Calculations on Pb2CN2Cl2 (space group C2/m, No. 12) with SG4 yield an energy of formation of -0.4 eV/atom.
With HSE, we obtain for the (100) surface of MgAg2GeS4 (space group I-4) (8.5 Å film) an ionization energy of 6.7 eV.
With r²SCAN, we obtain for the (110) face of manganese iron germanide MnFe2Ge (space group F-43m, No. 216) (7.9 Å thick) (remark: doubtful) a surface energy of 1.6 J/m2.
Calculations on the sodium fluoride NaF3 (space group R-3m, No. 166) with HSE12 yield a calculated smallest direct gap of 4.921 eV.
Calculations on Ti6PdSb (space group Pm-3) with DFT-LDA yield a density of states within about 0.4 eV of the Fermi level of 1.092 states/eV per atom.
Calculations on Mn substituting for Hf in AlB2-type HfB2 (space group P6/mmm) (1 in 8) with GGA-PBEsol yield a substitution energy of 3.4 eV.
Calculations on W4Re3MoSn4 intermetallic (space group Amm2, No. 38) with HSE (remark: doubtful: it includes the strain energy of another functional's geometry) yield an energy of formation of 0.1 eV/atom.
Calculations on a neutral Pt interstitial in strontium platinum oxide SrPt2O6 (space group P-31m, No. 162) (periodic cell with 27 atoms) with LAK yield a density of states within about 0.4 eV of the Fermi level of 0.410 states/eV per atom.
Calculations on RuCoAl2 intermetallic (space group Cmmm, No. 65) with r²SCAN yield a density of states within about 0.4 eV of the Fermi level of 0.520 states/eV per atom, a shear modulus (Hill average) of 127.0 GPa, a Young's modulus (Hill average) of 315.9 GPa, a Poisson's ratio (Hill average) of 0.244, a longitudinal speed of sound in a polycrystal of 7.216 km/s and a transverse speed of sound in a polycrystal of 4.202 km/s.
Calculations on Zn substituting for In in spinel CdIn2O4 (space group Fd-3m) (1 in 16) with HSE yield a calculated widest gap near the Fermi level of 1.895 eV, a calculated gap between filled and empty levels of 0.000 eV, a net spin moment of the cell of 1 μB and a largest spin moment on one atom of 0.120 μB.
With mBEEF, we obtain for a neutral Li interstitial in thallium nickel gallium fluoride TlNiGaF6 (space group P312, No. 149) (periodic cell with 27 atoms) a net spin moment of the cell of 5 μB and a largest spin moment on one atom of 1.535 μB.
With GGA-PBEsol, we obtain for Nb replacing vanadium in barium vanadium sulfide Ba2VS4 (space group I4/mmm, No. 139) (1/5 substitution) a density of states within about 0.4 eV of the Fermi level of 0.322 states/eV per atom, a spin polarisation near the Fermi level of 62.02 %, a net spin moment of the cell of 4.034 μB and a largest spin moment on one atom of 0.848 μB.
With optB88-vdW, we obtain for Bi4SnSiO10 (space group Cm, No. 8) (remark: doubtful: it includes the strain energy of another functional's geometry) an energy of mixing from Bi2SiO5 and Bi2SnO5 in the Cmc21 structure of 14.37 meV/atom.
Calculations on a 2D sheet of lithium platinum bromide Li2PtBr6 (space group P-31m, No. 162) (1-layer) with HSE06+D3 yield a calculated band gap of 3.2 eV.
Calculations on the (100) face of ZrAu3 intermetallic (space group Pmmn, No. 59) (9.6 Å thick) with r2SCAN+SOC yield a work function of 4.7 eV.
With GGA-PBEsol, we obtain for CaMg3Mo4O16 (space group C2) a calculated band gap of 2.7 eV.